DFT results

beta-V$_2$O$_5$ (P2$_1$/m) / r2SCAN / electronic permittivity by r2SCAN: 6.11 [measured: V2O5 (Pmmn): electronic permittivity = 4]